We ran r2SCAN+rVV10 on AsO2 in P-1 (temperature: 300 K) and found that its lattice thermal conductivity (a) is 7.1 W/(m K), its lattice thermal conductivity (b) is 3.1 W/(m K) and its lattice thermal conductivity (c) is 9.0 W/(m K).
We ran r2SCAN + spin-orbit coupling on n-type conduction in AlCNSi in P3m1 and found that its Seebeck coefficient at 600 K (doping 1e+18 per cm³) is -664 μV/K, its Seebeck coefficient at 600 K (doping 1e+19 per cm³) is -466 μV/K, its Seebeck coefficient at 600 K (doping 1e+20 per cm³) is -272 μV/K and its Seebeck coefficient at 600 K (doping 1e+21 per cm³) is -105 μV/K.
We ran r²SCAN on Au5Ba in P6/mmm and found that its highest phonon energy is 21 meV.
When holes in B2BaO7Sb2 in R32 is calculated with HSE06 + spin-orbit coupling, the Seebeck coefficient at 600 K (doping 1e+18 per cm³) is 614 μV/K, the Seebeck coefficient at 600 K (doping 1e+19 per cm³) is 416 μV/K, the Seebeck coefficient at 600 K (doping 1e+20 per cm³) is 225 μV/K and the Seebeck coefficient at 600 K (doping 1e+21 per cm³) is 72 μV/K.
When InPO4·H2O in P-1 is calculated with r²SCAN, the mean phonon frequency (In) is 168 cm-1, the mean phonon frequency (H) is 1660 cm-1, the mean phonon frequency (P) is 643 cm-1 and the mean phonon frequency (O) is 494 cm-1.
When CaCuS2TeY in Cmcm (temperature: 600 K) is calculated with r²SCAN, the median speed (heat carriers along the best direction) is 1.7 km/s and the median lifetime (heat carriers along the best direction) is 3.8 ps.
When Ge7Si9 in Pm is calculated with r²SCAN, the elastic constant (C11) is 150 GPa, the elastic constant (C12) is 53.8 GPa, the elastic constant (C13) is 53.6 GPa, the elastic constant (C22) is 180 GPa, the elastic constant (C23) is 25.6 GPa and the elastic constant (C33) is 179 GPa.
We ran r2SCAN + spin-orbit coupling on n-type conduction in 3R-MoTe2 in R3m (remark: The undoped crystal's own electrons and holes change the coefficient by 10 μV/K or more up to 10¹⁹ per cm³ at 900 K, and the second set's often at heavier doping and lower temperature too. Those values hang on the gap, and on giving electrons and holes the same relaxation time. r2SCAN usually makes a gap too narrow. HSE06 gives these bands a gap of 1.18 eV) and found that its Seebeck coefficient at 600 K (doping 1e+18 per cm³) is -722 μV/K, its Seebeck coefficient at 600 K (doping 1e+19 per cm³) is -526 μV/K, its Seebeck coefficient at 600 K (doping 1e+20 per cm³) is -330 μV/K and its Seebeck coefficient at 600 K (doping 1e+21 per cm³) is -148 μV/K.